Calculated properties

- Ga₄In₂O₉ in P-3c1: the study of doping limits (r²SCAN, against HSE06's band edges) n-type doping limit below the CBM -0.87 eV, p-type pinning energy relative to the VBM 1.29 eV
- Ti₃Ca₂O₈ in C2/m: the study of doping limits (r²SCAN, against HSE06's band edges) n-type doping limit below the CBM -0.32 eV, p-type pinning energy relative to the VBM 1.75 eV, minimum of the electron and hole doping limits -0.32 eV